Simulation summary

According to PET-MAD-S 1.6+D3(BJ) (machine-learned potential), NbS2H (R3m) has a bulk modulus B of 57 GPa.
At the HSE06 level, FrOsF6 (R-3) (remark: without LO-TO splitting) shows a top zone-centre optical mode of 691 1/cm.
According to HLE16, HgZnS2 (Pna21) has a hole effective mass (harmonic mean over directions) of 0.541 m0.
At the MACE-MPA-0 (machine-learned potential) level, LiTaSe3 (R3c) shows a ΔH_f of -0.73 eV/atom.
At the LDA level, ZnS (P63mc) shows a calculated smallest direct gap of 1.866 eV. In experiments on ZnS (β, F-43m), the band gap is 3.66 eV.
At the r2SCAN level, KCdSbCl6 (P312) (-3% biaxial strain in the (0001) plane, other dimensions held) shows an E_strained − E_unstrained of 9.791 meV/atom and a half-trace of the in-plane stress tensor (compression negative) of -1.808 GPa.
At the SG4 level, In2GaSb3 (P3m1) shows a volume per atom of 32.5 A^3/atom.
According to LDA, Li5TlO4 (P2/m) (remark: doubtful) has a hole effective mass (harmonic mean over directions) of 1.394 m0.
According to SevenNet-l3i5 (machine-learned potential), InAl4P5 (Cm) has a polycrystalline shear modulus in the Voigt-Reuss-Hill approximation of 38.83 GPa, a Young's modulus (Voigt–Reuss–Hill average) of 99.38 GPa, a maximum phonon frequency at Γ (simulation cell) of 404.5 1/cm, a Poisson's ratio from the Hill-averaged bulk and shear moduli of 0.280, an empirical Vickers hardness estimate of 5.863 GPa and a longitudinal sound speed in the polycrystalline material of 6.648 km s⁻¹.
According to PET-OMAD-S (machine-learned potential), ordered Mg0.75Hg0.25O (Pmmm) has a volume per atom of 10.8 A^3/atom.
At the SevenNet-l3i5 (machine-learned potential) level, Fe3Ni (P63/mmc) (remark: not the ground state) shows a volume per atom of 11.7 A^3/atom.
According to PET-OMat-S (machine-learned potential), InGa3P3Sb (P3m1) (at 3 GPa) (remark: without LO-TO splitting) has a top zone-centre optical mode of 370 1/cm.